{"compound": "SrSi₂", "space_group": "R-3m", "system": "neutral Va(Si) defect (site 1 of 2), 24-atom cell, Si-rich", "method": "r2SCAN", "formation energy [eV]": 2.40}
{"compound": "Ti₃Nb₃Ge₂Si", "space_group": "P31m", "system": "neutral Nb(Ti) defect, 27-atom cell, from the pure elements", "method": "HSE06", "remark": "doubtful: it includes the strain energy of another functional's geometry", "formation energy [eV]": 0.77}
{"compound": "Mg₁₄ZnSi", "space_group": "P-6m2", "system": "neutral Va(Mg) defect (next to 10 Mg and 2 Zn), 32-atom cell, from the pure elements", "method": "r2SCAN+rVV10", "remark": "doubtful: it includes the strain energy of another functional's geometry", "formation energy [eV]": 0.81}
{"compound": "Sc6Rh5Ge", "space_group": "Immm", "system": "neutral Rh vacancy (site 3 of 3), 24-atom cell, from the pure elements", "method": "r2SCAN", "formation energy [eV]": 2.07}
{"compound": "Pd₄Cu₃In₂", "space_group": "C2/m", "system": "neutral Cu(In) defect, 36-atom cell, from the pure elements", "method": "PET-OMAD-S (machine-learned potential)", "formation energy [eV]": 1.05}
{"compound": "Hg₂Zn₅Se₂Te₅", "space_group": "P1", "system": "neutral Hgᵢ defect, 28-atom cell, from the pure elements", "method": "HSE06", "remark": "doubtful: it includes the strain energy of another functional's geometry", "formation energy [eV]": 2.13}
{"compound": "LaTi2Rh2", "space_group": "I4/mmm", "system": "neutral La-on-Ti antisite, 25-atom cell, from the pure elements", "method": "r2SCAN+SOC", "remark": "doubtful: it includes the strain energy of another functional's geometry", "formation energy [eV]": 1.40}
{"compound": "GaAl₆P₂As₅", "space_group": "Imm2", "system": "neutral Va(As) defect (site 1 of 5), 28-atom cell, from the pure elements", "method": "LDA", "remark": "doubtful: it includes the strain energy of another functional's geometry", "formation energy [eV]": 3.90}